DFT results

DFT (r2SCAN) predicts that CrFeCoGe (Imm2) has a Cr-site V_zz of 0.94 ×10²¹ V/m², an EFG asymmetry parameter η at the Cr site of 0.03, an absolute value of the nuclear quadrupole coupling constant of chromium of 3.40 MHz, a highest NQR transition frequency for Cr of 1.70 MHz, a Fe-site V_zz of -1.07 ×10²¹ V/m² and an EFG asymmetry parameter η at the Fe site of 0.69.

DFT (r2SCAN) gives TaNbPtAu (P4mm) a plasma frequency of 3.39 eV, an RMS Fermi velocity of 2.68 ×10⁵ m/s, an electrical resistivity times electron MFP of 12.7 ×10⁻¹⁶ Ω m², a min. plasma freq. of 2.29 eV, a maximum Drude plasma frequency of 3.83 eV and a resistivity × MFP along the best axis of 10.2 ×10⁻¹⁶ Ω m².

hybrid DFT (HSE06) gives MgTi2(PO4)3 (R-3c) a max abs(m) in Ti atomic spheres of 0.36 μ_B.

r²SCAN+rVV10 shifted to the HSE06 gap gives NaSbTeS (R3m) a n_⊥c (λ = 589 nm) of 5.21 and a refractive index n_c at 589 nm of 4.04.

DFT (r2SCAN) gives MgNi3Al2 (P4/mmm) a width of the photon-energy range with hyperbolic dispersion of 0.00 eV and an average interband contribution to Im(ε) in the 800–2500 nm range of 22.

DFT (r2SCAN) predicts that GdRh3 (P6_3/mmc) has an occupation n_5d per Gd atom of 2.0, an occupied Gd 5d band center relative to the Fermi level of -2.50 eV, an occupation n_4f per Gd atom of 7.1, an occupied Gd 4f band center relative to the Fermi level of -4.86 eV, an occupation n_4d per Rh atom of 8.2 and an occupied Rh 4d band center relative to the Fermi level of -2.57 eV.

DFT (r2SCAN) gives Rb2BiMoO4(PO4) (Ibca) a G of 19.6 GPa, a modulus of elasticity of 52.0 GPa, a transverse contraction ratio of 0.33, a density ρ of 4.63 g/cc, a bulk modulus (K) of 49.5 GPa and a universal anisotropy factor A_U of 2.2.

hybrid DFT (HSE06) predicts that C5H4N4O (C2/c) has a computed band gap E_g of 3.91 eV.

DFT (r2SCAN) predicts that YScPt2Ga4 (Amm2) has an occupation n_4s per Ga atom of 1.1, an occupied Ga 4s band center relative to the Fermi level of -6.96 eV, an occupation n_4p per Ga atom of 2.3 and an occupied Ga 4p band center relative to the Fermi level of -3.34 eV.

DFT (r2SCAN) gives Fe5B2 (Cmmm) a compression modulus of 208 GPa.

hybrid DFT (HSE06) gives TlTaOBr2Cl2 (C2) a computed band gap E_g of 2.71 eV.

DFT (r2SCAN) predicts that Ca2YScS4 (P2/m) has a plasma frequency of 4.24 eV, an RMS Fermi velocity of 6.14 ×10⁵ m/s, an electrical resistivity times electron MFP of 17.6 ×10⁻¹⁶ Ω m², a min. plasma freq. of 3.46 eV, a maximum Drude plasma frequency of 4.66 eV and a resistivity × MFP along the best axis of 14.9 ×10⁻¹⁶ Ω m².

r²SCAN+rVV10 gives C12H18N2O2 (P21/c) an energy above the ground-state hull of 110 meV/atom, a crystal binding energy relative to isolated atoms of 4.65 eV per atom and a density ρ of 1.46 g/cc.

hybrid DFT (HSE06) gives Cd2Sn2Sb3As (C2) a computed lowest direct bandgap of 0.15 eV and a computed fundamental gap including spin–orbit effects of 0.00 eV.

DFT (r2SCAN) predicts that W2RhB2 (Immm) has a mean Bader effective charge Q_B of W of 0.96 e, a mean Bader effective charge Q_B of Rh of -0.68 e and a mean Bader effective charge Q_B of B of -0.62 e.

r²SCAN+rVV10 shifted to the HSE06 gap predicts that C34H18O2 (C2) has a computed offset of the absorption onset above the band gap of 0.15 eV, an E_onset (direct absorption, α = 10/μm) of 2.68 eV, a direct optical absorption coefficient α at λ = 589 nm of 0.00 per μm and an ideal solar cell efficiency for a 0.5 μm thick absorber with direct absorption only of 7.1 %.